Computed values

| Crystal | Symmetry | Theory | Result |
|---|---|---|---|
| PtRu | #123 | LDA | lowest optical phonon at the zone centre (negative if imaginary) 165.7 cm⁻¹ |
| HgIn2Te2 | #11 | PET-OMat-S (machine-learned potential) | volume 33.0 Å³/atom |